Crystal; Space group; Method; Result
LiGaSe2; P-4m2, no. 115; SevenNet-l3i5 (machine-learned potential); "Hill shear modulus 15.55 GPa; E_Hill 40.79 GPa; elastic constant C11 72.23 GPa; elastic constant C12 13.61 GPa; elastic constant C13 25.33 GPa; elastic constant C33 52.68 GPa"
AgCuCdSnSe4; I-4, no. 82; PET-OMat-S (machine-learned potential); "Hill shear modulus 15.94 GPa; E_Hill 43.10 GPa; elastic constant C11 61.50 GPa; elastic constant C12 43.59 GPa; elastic constant C13 41.65 GPa; elastic constant C33 59.92 GPa"
TiMo3CN3; P3m1; GGA-PBEsol; "Hill shear modulus 247.9 GPa; E_Hill 602.7 GPa; elastic constant C11 632.4 GPa; elastic constant C12 183.1 GPa; elastic constant C13 187.4 GPa; elastic constant C33 821.7 GPa"
La2AlSi2; Immm, no. 71; PET-MAD-S 1.6 (machine-learned potential); "Hill shear modulus 41.86 GPa; E_Hill 103.2 GPa; VRH Poisson's ratio 0.232; polycrystalline longitudinal sound velocity 4.831 km/s; transverse acoustic velocity vT in polycrystalline form 2.853 km/s; elastic-constant Debye temperature TD 329.4 K"
LiCaZnF6; P312, no. 149; GGA-PBEsol; "Hill shear modulus 24.21 GPa; E_Hill 64.48 GPa; elastic constant C11 91.95 GPa; elastic constant C12 50.46 GPa; elastic constant C13 50.53 GPa; elastic constant C33 87.90 GPa"
As4S3O; P1, no. 1; rVV10; "Hill shear modulus 12.14 GPa; E_Hill 31.31 GPa; highest phonon frequency at q = 0 for the cell used in the calculation 468.9 1/cm; VRH Poisson's ratio 0.290"
NaAsTe2; R-3m, no. 166; PET-OMat-S (machine-learned potential); "Hill shear modulus 15.96 GPa; E_Hill 40.80 GPa; elastic constant C11 61.63 GPa; elastic constant C12 18.63 GPa; elastic constant C13 19.89 GPa; elastic constant C33 40.74 GPa"
Ca3In2Ga; Cmmm, no. 65; PET-MAD-S 1.6 (machine-learned potential); "Hill shear modulus 19.23 GPa; E_Hill 49.22 GPa; VRH Poisson's ratio 0.280; polycrystalline longitudinal sound velocity 3.814 km/s; transverse acoustic velocity vT in polycrystalline form 2.110 km/s; elastic-constant Debye temperature TD 233.6 K"